Formula & Space group & Theory & Calculated E_g^dir [eV] \\
\hline
BaVO3Cl & Pnma, #62 & r2SCAN & 2.56 \\